First-principles data

With HSE06 + transition-state theory with r2SCAN prefactors, we obtain for a doubly H-occupied O vacancy in amorphous indium gallium zinc oxide (In:Ga:Zn = 4:2:3) (site-averaged) (remark: a learned potential made the glass; not checked against measurements; in r2SCAN it would probably ionise first at some sites) a log10 of the hop rate (s⁻¹) for the lowest-barrier H jump between metal atoms, charge state 0, 100 °C of 4.4, a log10 of the hop rate (s⁻¹) for the lowest-barrier H jump between metal atoms, charge state 0, 250 °C of 6.9 and a log10 of the hop rate (s⁻¹) for the lowest-barrier H jump between metal atoms, charge state 0, 400 °C of 7.8.
Calculations on (H₂)_i in amorphous In–Ga–Zn–O (In:Ga:Zn = 10:1:1) (mean over near-void sites) with HSE06 (relaxed in HSE06) + transition-state theory with r2SCAN prefactors (remark: a learned potential made the glass; not checked against measurements) yield a log10 of the hop frequency (s⁻¹) of H₂ over its lowest migration barrier at 100 °C, q = 0 of -1.9, a log10 of the hop frequency (s⁻¹) of H₂ over its lowest migration barrier at 250 °C, q = 0 of 2.2 and a log10 of the hop frequency (s⁻¹) of H₂ over its lowest migration barrier at 400 °C, q = 0 of 4.4.
Calculations on interstitial H in amorphous InGaZnO4 (mean over sites) with HSE06 + transition-state theory with r2SCAN prefactors (remark: a learned potential made the glass; not checked against measurements) yield a log10(rate/s⁻¹) at T = 100 °C, Grotthuss-type proton hop from O to O with the lowest barrier, charge +1 of 4.9, a log10(rate/s⁻¹) at T = 250 °C, Grotthuss-type proton hop from O to O with the lowest barrier, charge +1 of 7.2 and a log10(rate/s⁻¹) at T = 400 °C, Grotthuss-type proton hop from O to O with the lowest barrier, charge +1 of 8.5.
Calculations on an O vacancy holding two H in amorphous In-Ga-Zn oxide (In:Ga:Zn = 1:3:6) (mean over sites) with DD-PBE0 + transition-state theory with r2SCAN prefactors (remark: a learned potential made the glass; not checked against measurements) yield a log10 of the hop rate (s⁻¹) for the lowest-barrier H jump between metal atoms, charge state 0, 100 °C of 2.5, a log10 of the hop rate (s⁻¹) for the lowest-barrier H jump between metal atoms, charge state 0, 250 °C of 5.5 and a log10 of the hop rate (s⁻¹) for the lowest-barrier H jump between metal atoms, charge state 0, 400 °C of 7.2.